An ordered monolayer of the thiol C12H23F3S (R-SH → RS* + H*, R = 12,12,12-trifluorododecyl, H* on a surface anion) on bare α-Al2O3(0001) (3.83 molecules per nm², 3 per cell) was studied in rev-vdW-DF2 (remark: includes a rearrangement of the surface; a surface atom has sunk, which raises the work function, and another form may be as low), where its number of gauche bonds in the tails equals 0 per cell, its mean number of bonds to the surface equals 1 per molecule and its mean bond length from the molecule's S to the surface's Al equals 2.22 Å. An ordered monolayer of the alcohol C12H26O (R-OH → RO* + ½ H2, R = dodecyl) on bare Cu(111) surface (5.21 molecules per nm², 2 per cell) was studied in rev-vdW-DF2, where its number of gauche bonds in the tails equals 0 per cell, its mean number of bonds to the surface equals 3 per molecule and its mean bond length from the molecule's O to the surface's Cu equals 2.07 Å. Within rev-vdW-DF2, an ordered monolayer of the carboxylic acid C12H24O2 (R-COOH → RCOO* + ½ H2, R = undecyl) on bare W(110) (4.72 molecules per nm², 1 per cell) is found to have a number of gauche bonds in the tails of 0 per cell, a mean number of bonds to the surface of 2 per molecule and a mean bond length from the molecule's O to the surface's W of 2.10 Å. Within rev-vdW-DF2, an ordered monolayer of the phosphonic acid C11H26NO3P (R-PO(OH)2 → RPO3H* + ½ H2, R = 11-aminoundecyl) on bare Ru(0001) (4.54 molecules per nm², 2 per cell) is found to have a number of gauche bonds in the tails of 0 per cell, a mean number of bonds to the surface of 3 per molecule and a mean bond length from the molecule's O to the surface's Ru of 2.23 Å.